Formula & Symmetry & System & Method & Remark & Total energy with respect to the ferromagnetically initialised state [meV per Fe atom] \\
\hline
AlIr6Fe & P4/mmm & uud spin arrangement & SOGGA & doubtful & -11.54 \\
FeTa & Pm-3m & ↑↑↓↓ spin order & DFT-PBEsol & doubtful & 59.62 \\